DFT results

MFM capacitor at V = 0 (film: Pca21 Hf0.5Zr0.5O2 (001), both electrodes: Pd (110)), 8 cation planes thick, ordered alloy, fcc Pd strained to fit the film, abrupt single-domain model, polarization counted from cubic fluorite, polarized from bottom to top, with one O moved from the film's outermost layer into the electrode at the bottom interface, one per 79 Å², neutral cell, planes counted from the interface that the polarization points away from by r²SCAN+rVV10 (remark: not checked against measurements; an electrode reconstructed; the defect may be spread over several sites) → density of states at the Fermi level in cation plane 7 0.0035 per eV per cation, density of states at the Fermi level in cation plane 8 0.042 per eV per cation
wurtzite AlN, Zr_{Al}–Y_{Al} complex, charge -1, spin 1, about Cs symmetry, nucleus: Al with 4 N at 1.80 to 1.92 Å, 3.23 Å from the atom with the most spin, mean of 2 alike by HSE06 (remark: sensitive to the k-mesh; the isotropic part lacks core polarization) → principal ²⁷Al hyperfine value (smallest in size) 8.14 MHz, principal ²⁷Al hyperfine value (middle in size) 9.03 MHz, principal ²⁷Al hyperfine value (largest in size) 10.4 MHz